First-principles data

Compound	Symmetry	Case	Theory	Result
HfNb<sub>2</sub>O<sub>6</sub>	P4<sub>2</sub>/mnm, tetragonal	neutral Nb vacancy (V<sub>Nb</sub>), 36-atom simulation cell, with respect to the elemental phases	r²SCAN	defect formation energy 2.25 eV
CoNiSi2	Pmn21	neutral Si-on-Co antisite, under -1.5% of biaxial strain in the (100) plane (on the ordered crystal's own axes), 32-atom cell, from the pure elements	MACE-MPA-0 (machine-learned potential)	defect formation energy 1.92 eV
AgAu	-	film with its surfaces parallel to the (11-20) planes, ca. 7 Å thick	GGA-PBEsol	work function φ 4.80 eV
ReW<sub>6</sub>	C2/m, monoclinic	-	r²SCAN	D(E) averaged from about 0.4 eV below to about 0.4 eV above E<sub>F</sub> 0.572 states/eV per atom